GaAs (110) (clean surface, in-plane strain −3.0%), reaction AsH3(g) → AsH2* + H* (dissociative adsorption; AsH2 goes to the Ga atom and H to the As atom) at two bonded surface atoms (bare Ga and bare As), in-plane supercell area 1.27 nm²; RPBE//r2SCAN+rVV10 (remark: not checked against measurements); precursor-state adsorption energy before reaction (negative = bound) -0.01 eV; reaction energy with the separated reactants as the zero of energy, to the product 0.51 eV; energy change from the separated reactants to the product, at the best site located -0.06 eV